Simulation summary

Task: estimate the PBEsol result for neutral interstitial O in Cr2Se3 [No. 148] (cell size N_atoms = 30) (remark: doubtful: the average over energy may be far from the value at the Fermi level itself, and can even change the other way).
Answer: average DOS within approximately ±0.4 eV of the Fermi level 0.298 states/eV per atom

Q: What does r2SCAN give for Ti3WC2 [No. 46]?
A: The average DOS within approximately ±0.4 eV of the Fermi level is 0.625 states/eV per atom.

Task: estimate the LDA result for neutral interstitial Tl in PtTl2 [No. 140] (cell size N_atoms = 24).
Answer: average DOS within approximately ±0.4 eV of the Fermi level 0.434 states/eV per atom

Task: estimate the PBEsol result for NaAu2 [No. 227].
Answer: average DOS within approximately ±0.4 eV of the Fermi level 0.249 states/eV per atom

Task: estimate the LDA result for NbV5Sn2 [P-4m2] (remark: doubtful).
Answer: average DOS within approximately ±0.4 eV of the Fermi level 1.196 states/eV per atom

Task: estimate the optB88-vdW result for neutral Pt on the Al site (next to 6 Al, 3 Cu and 1 Pt) in Pt2CuAl6 [No. 164] (cell size N_atoms = 36).
Answer: average DOS within approximately ±0.4 eV of the Fermi level 0.361 states/eV per atom

Q: What does r2SCAN give for a 2D sheet of TaWS3Se (remark: doubtful)?
A: The average DOS within approximately ±0.4 eV of the Fermi level is 0.420 states/eV per atom.

Q: What does LDA give for a Zn-for-Pt substitution in MnP-type PtSi (doped with 12.5% zinc)?
A: The average DOS within approximately ±0.4 eV of the Fermi level is 0.289 states/eV per atom.

Q: What does BLYP give for MnTiP2 [No. 164]?
A: The average DOS within approximately ±0.4 eV of the Fermi level is 0.765 states/eV per atom, the spin polarization near the Fermi level is -13.59 % and the maximum atom-resolved spin moment is 2.252 Bohr magnetons.

Task: estimate the PBE result for VNbO4 [No. 44].
Answer: average DOS within approximately ±0.4 eV of the Fermi level 0.280 states/eV per atom, spin polarization near the Fermi level 68.54 % and maximum atom-resolved spin moment 1.176 Bohr magnetons

Q: What does r2SCAN+rVV10 give for Bi substituting for Te in PtMoSe3Te [P3m1] (1 in 4)?
A: The average DOS within approximately ±0.4 eV of the Fermi level is 0.484 states/eV per atom.

Q: What does SCAN give for Hf4Sc2FeSb2 [Amm2]?
A: The average DOS within approximately ±0.4 eV of the Fermi level is 0.757 states/eV per atom and the enthalpy of mixing ΔH_mix from the P-62m end members Sc6FeSb2 and Hf6FeSb2 is 69.22 meV per atom.

Task: estimate the r2SCAN result for neutral Ti on the Pt site (next to 11 Pt and 1 Ti) in TiPt8 [No. 139] (cell size N_atoms = 27).
Answer: average DOS within approximately ±0.4 eV of the Fermi level 0.715 states/eV per atom

Task: estimate the r2SCAN+D3(BJ) result for a Br-for-S substitution (site 4 of 4) in MoVS4 [No. 164] (doped with 12.5% bromine).
Answer: average DOS within approximately ±0.4 eV of the Fermi level 0.325 states/eV per atom, spin polarization near the Fermi level -22.27 %, cell spin magnetic moment 1.876 Bohr magnetons and maximum atom-resolved spin moment 0.845 Bohr magnetons

Q: What does PBEsol give for a neutral C interstitial in W2C [Pbcn] (24-atom cell)?
A: The average DOS within approximately ±0.4 eV of the Fermi level is 0.489 states/eV per atom.

Task: estimate the PBE result for TaNb2VO8 [No. 2].
Answer: average DOS within approximately ±0.4 eV of the Fermi level 0.477 states/eV per atom, spin polarization near the Fermi level 37.29 % and maximum atom-resolved spin moment 2.072 Bohr magnetons

Q: What does r2SCAN give for the (001) beta-tin Si surface [No. 141] (slab thickness = 7.9 Å)?
A: The average DOS within approximately ±0.4 eV of the Fermi level is 0.374 states/eV per atom.

Task: estimate the PBE result for AlNi [No. 166].
Answer: average DOS within approximately ±0.4 eV of the Fermi level 0.504 states/eV per atom

Q: What does TPSS give for a Cl-for-Se substitution in Hf2SeTe3 [No. 156] (substituted fraction x = 1/4)?
A: The average DOS within approximately ±0.4 eV of the Fermi level is 0.472 states/eV per atom.

Task: estimate the r2SCAN result for a W-for-Ta substitution in hexagonal TaB2 (substituted fraction x = 1/8).
Answer: average DOS within approximately ±0.4 eV of the Fermi level 0.299 states/eV per atom

Task: estimate the PBE+D3 result for a neutral vacancy on the S sublattice (site 1 of 3) in Sn2S3Te [No. 156] (cell size N_atoms = 24).
Answer: average DOS within approximately ±0.4 eV of the Fermi level 0.284 states/eV per atom

Task: estimate the PBE result for Zn substituting for Al (site 1 of 6) in Ta2NbWAl12 [Pmmm] (1 in 24).
Answer: average DOS within approximately ±0.4 eV of the Fermi level 0.187 states/eV per atom

Q: What does LDA give for TiTaNb2N4 [No. 156] (+1.5% biaxial strain in the (0001) plane)?
A: The average DOS within approximately ±0.4 eV of the Fermi level is 0.320 states/eV per atom.

Task: estimate the PBEsol result for Hf4TlSn2 [No. 65].
Answer: average DOS within approximately ±0.4 eV of the Fermi level 0.539 states/eV per atom and enthalpy of mixing ΔH_mix from the P6/mmm end members Hf4Tl3 and Hf4Sn3 -7.096 meV per atom